Q: What does ωB97M-V//ωB97X-D3(BJ) give for dissociative electron capture by gaseous CH$_2$=CF to yield CH$_2$C and F⁻ (parent molecule: 1-fluorovinyl radical) (remark: not checked against measurements)?
A: The 0 K thermochemical threshold energy is 0.46 eV.

Q: What does hybrid DFT (HSE06) give for Si on Ga's site next to interstitial O in beta-Ga2O3 (C2/m) (in its lowest form at each charge) (remark: not checked against measurements)?
A: The ε(+1/-1) − E$_{VBM}$ at ΔV/V = -1.5% (hydrostatic) is 2.835 eV, the ε(+1/-1) − E$_{VBM}$ at ΔV/V = +1.5% (hydrostatic) is 2.849 eV, the ε(+1/-1) − E$_{VBM}$ at +2% biaxial (001) strain is 2.619 eV, the Fermi level above E$_V$ at which the stable charge state changes between +1 and -1, at -1% strain under uniaxial stress along [100] is 2.842 eV and the Fermi level above E$_V$ at which the stable charge state changes between +1 and -1, at +1% strain under uniaxial stress along [100] is 2.844 eV.

Q: What does CCSD(T)//ωB97X-D3(BJ) give for the dissociation of WO2(OH)2 into WO(OH)2 and O in the gas phase (remark: not checked against measurements)?
A: The ΔE$_{diss}$(0 K) is 6.98 eV.

Q: What does ωB97X-D3(BJ) give for the transition state of the gas-phase ligand exchange TaCl5 + SiH3N(CH3)2 → Ta(N(CH3)2)Cl4 + SiH3Cl (singlet path)?
A: The forming Si–Cl bond length is 2.19 Å and the Si–Cl Mayer bond order (forming bond) is 0.80.

Task: estimate the rev-vdW-DF2 with HSE06 band edges result for substitutional Sn on the Sb site (Sn$_{\mathrm{Sb}}$) in GaSb (gallium antimonide) (with the pure elements as reservoirs) (remark: an unsure finite-size correction; not checked against measurements).
Answer: energy of defect formation with the Fermi level at the gap centre 0.39 eV and favored charge state for the Fermi level at the gap center -1 e

Q: What does r²SCAN+rVV10//rev-vdW-DF2 give for HCOOH(ads) on Ru(0001) precovered with cyclopentadienyl (Cp) groups at 1.9 per nm² (1.59 nm² cell) (remark: the same calculation in rev-vdW-DF2 missed its lab check on clean surfaces)?
A: The adsorption energy, with more negative values meaning stronger binding is -0.91 eV.

Q: What does PBEsol ΔSCF on r²SCAN+rVV10 geometries give for a C atom (in C8H11O2Si; bonded to 2 C and Si) of the adsorbed product of the step O-H* + SiPh(OMe)3 → O-SiPh(OMe)2* + MeOH on HfO$_2$(-111) (monoclinic, hydroxylated, 2.3 terminal OH nm⁻² + 2.3 bridging OH nm⁻²) (coverage 0.76 per nm²) (remark: its lab check passed, but had no case like this; the product may have lower forms)?
A: The C 1s binding energy (referenced to the vacuum level of the adsorbate-free surface, calibrated to one measured line) is 288.86 eV.

Q: What does dielectric-dependent r²SCAN hybrid on r²SCAN geometries give for a missing gallium atom at the arsenic-terminated core of the 90° Shockley partial in GaAs (gallium arsenide) (F-43m, No. 216) (Burgers vector 1/6⟨112⟩, line along ⟨110⟩, glide plane (111), core structure: glide set, with the double-period reconstruction, one defect per 16.0 Å of line) (remark: the same calculation in r2SCAN missed its lab check in Si; includes the potential of a charged line, which depends on the cell)?
A: The segregation energy from the bulk (charge state -2) to the dislocation core (charge state -3), Fermi level at mid-gap, sign chosen so that positive means attraction is 1.94 eV.

Q: What does r²SCAN+rVV10//rev-vdW-DF2 give for the conversion of AlI* + H* to Al* + HI* over Al$_3$Ti(110) with Al termination (remark: the same calculation in rev-vdW-DF2 missed its lab check; only an estimate, as no saddle converged)?
A: The reaction barrier referenced to the separately adsorbed reactants is 2.23 eV.

Task: estimate the ωB97X-D3(BJ) result for gaseous RhBr(CO) (name: bromo(carbonyl)rhodium).
Answer: zero-point vibrational energy 0.233 eV, ω$_{min}$ (harmonic) 54 1/cm and highest normal-mode frequency (harmonic) 2194 1/cm

Task: estimate the DFT (r2SCAN) result for a Ga atom (bonded to 4 O; 3.14 Å from the defect) at interstitial H (charge +1; as a hydroxyl; nearest metals Zn at 2.4 Å, Ga at 2.5 Å, In at 2.7 Å, Zn at 2.8 Å and Ga at 3.1 Å) in In-Ga-Zn oxide (amorphous, 2:1:1 metal atomic ratio) (remark: such values missed their lab check; a learned potential made the glass; the sign means little, as η is near 1).
Answer: ⁷¹Ga quadrupolar coupling constant C_Q -19.2 MHz and quadrupolar asymmetry 0.98

Task: estimate the rev-vdW-DF2 result for Al(CH3)F adsorbed on Al-terminated RuAl(100).
Answer: shortest Al-Ru distance (adsorbate Al, surface Ru) 2.44 Å, minimum Al-Al bond length between adsorbate and surface 2.68 Å, shortest F-Al distance (adsorbate F, surface Al) 1.90 Å, adsorbate Al–C bond length 1.96 Å, adsorbate C–H bond length 1.10 Å and adsorbate Al–F bond length 1.84 Å